DFT results

At the HSE06 level, a V_Si defect in the near-interface region of SiO₂-on-Si₀.₇₅Ge₀.₂₅(001) with Si₀.₇₅Ge₀.₂₅ pseudomorphically strained to Si (4.8 Å into the Si0.75Ge0.25 from interface 2, at a site bonded to 1 Ge + 3 Si) (remark: one site in one model; a nearby site is lower; a lower state of another sort isn't counted; includes a wider rearrangement of the stack; this method missed its lab check) shows a transition level above valence band of Si0.75Ge0.25 (-1/-2) of 0.90 eV, a transition level below conduction band of Si0.75Ge0.25 (-1/-2) of 0.01 eV, a transition level above valence band of amorphous SiO2 (-1/-2) of 5.31 eV and a transition level below conduction band of amorphous SiO2 (-1/-2) of 2.17 eV.

According to HSE06, a Si vacancy with added H near the interface of HfO2/SiO2 on Si0.75Ge0.25(001) strained to Si (3.1 Å into the Si0.75Ge0.25 from interface 1, the upper (001) face of Si0.75Ge0.25 against SiO2) (remark: one site in one model; a metastable level; this method missed its lab check) has a transition level above valence band of Si0.75Ge0.25 (0/-1) of 0.44 eV.